Simulation summary

According to HSE06-D3(BJ)//r2SCAN+rVV10, the reaction O-[C6H11]* + Hf(NMe2)4 → O-Hf(NMe2)3* + [C6H11]NMe2 (Hf(NMe2)4 = tetrakis(dimethylamido)hafnium) at a full inhibitor layer of 3-hexyne (bound by hexyne + H* → C6H11*; 2.8 per nm²), less one molecule per cell, on Cu2O(100) with 5.6 bridging OH per nm² (a model of copper's native oxide) (1.43 nm² cell) (remark: not checked against measurements) has an adsorbed-product state energy with respect to the isolated reactants of 0.92 eV.
According to rev-vdW-DF2, NH3* → NH2* + H* on N/Ti-terminated TiN(100) (remark: not checked against measurements) has a reaction energy at infinite separation of the adsorbed species of 0.78 eV.
According to rev-vdW-DF2, the reaction Al(acac)(CH3)* → Al(CH3)* + acac* on Rh(211) (acac: acetylacetonate) (remark: this method puts whole depositions too far uphill) has a reaction energy at infinite separation of the adsorbed species of 0.47 eV.
According to r2SCAN+rVV10, the reaction SiMe3(NMe2) → C5H14NSi* + H* (by C-H scission, on the surface's metal atoms; SiMe3(NMe2) = (dimethylamino)trimethylsilane) on bare tetragonal W2N(001), of the β-Mo2N type (in-plane cell area 1.46 nm²) (remark: not checked against measurements; the slab has a lower form) has a reaction energy to the adsorbed products relative to the separated reactants (annealed surface) of -3.00 eV.
At the rev-vdW-DF2 level, *Al(CH3)2F → *Al(CH3)2 + *F on RuAl(100) (Al-terminated) (remark: this method puts whole depositions too far uphill) shows a reaction energy at infinite separation of the adsorbed species of 0.81 eV.
According to optB88-vdW//rev-vdW-DF2, SiHN(CH3)2(a) → N(CH3)2(a) + SiH(a), NiSi(111), Ni/Si termination (remark: not checked against measurements) has a reaction energy at infinite separation of the adsorbed species of -0.41 eV.
At the rev-vdW-DF2 level, the reaction C5H6* → C5H5* + H* on the Al-terminated Al3Ta(110) surface (remark: not checked against measurements) shows a reaction energy at infinite separation of the adsorbed species of -0.12 eV.
At the r2SCAN+rVV10//rev-vdW-DF2 level, *MoF5 → *MoF4 + *F on Mo3Si(110) (Si-terminated) (remark: this method puts whole depositions too far uphill; a bond is so stretched that an adsorbate may be little more than its pieces) shows a reaction energy at infinite separation of the adsorbed species of -0.60 eV.